compound & space group & system & theory & remark & result \\
\hline
rubidium calcium chloride Rb$_3$Ca$_2$Cl$_7$ & I4/mmm & - & revPBE+D3(BJ) & - & CBM effective mass 0.46 m0 \\
Ge$_5$Si$_9$ & R3m & ε_[0001] = +1.5%, uniaxial & DFT-PBE & - & lattice parameter a 3.923 angstrom; c 68.41 angstrom; crystallographic density D$_x$ 3.365 g/cc; mean nearest-neighbor separation 2.406 angstrom; smallest first-neighbour distance of silicon 2.386 angstrom; longest Si bond length in the first coordination shell 2.452 angstrom \\
magnesium cobalt oxide MgCo$_2$O$_3$ & P3m1 & - & DFT-HSE06 & - & magnetization M 1.0 μ_B/atom \\
Ni$_4$N (tetranickel nitride) & P$\bar{4}$3m & (001)-plane biaxial strain: -1% & DFT-PBE & - & calculated E$_g$ 0.0 eV \\
rhombohedral Ba$_2$BiTaO$_6$ & - & - & DFT-PBE & doubtful & reciprocal of the direction-averaged inverse hole effective mass 0.429 m0 \\
CoNiGeSi & Pmn2$_1$ & (001)-plane biaxial strain: -3.6% & DFT-PBE & - & volume 12 A^3/atom \\
intermetallic HgGa$_5$ & P$\bar{6}$m2 & - & DFT-PBEsol & - & mean density of states in a window of roughly ±0.2 eV centred on E$_F$ 0.360 states/eV per atom \\
WN (tungsten mononitride) & P6$_3$/mmc & - & revPBE & - & mean density of states in a window of roughly ±0.2 eV centred on E$_F$ 0.304 states/eV per atom \\
zinc-blende ZnS & F-43m & -2.4% biaxial strain in the (001) plane & PET-OMat-S (machine-learned potential) & - & lowest zone-center optical phonon frequency (negative if imaginary) 269.4 1/cm \\
lithium bismuth telluride Li$_3$BiTe$_4$ & I$\bar{4}$2m & - & DFT-PBE & - & enthalpy of formation -0.5 eV/atom \\
ordered Cd$_{0.5}$Zn$_{0.5}$Se & I$\bar{4}$2d & - & Stillinger-Weber (force field) & - & incompressibility 60 GPa \\
ordered AlP$_{0.8}$As$_{0.2}$ & Imm2 & uniaxial [100] strain of -3%, laterally clamped & DFT-PBEsol & - & reciprocal of the direction-averaged inverse hole effective mass 0.418 m0; ΔE vs. the undeformed cell 9.479 meV atom⁻¹; uniaxial normal stress (compression negative) -4.858 GPa \\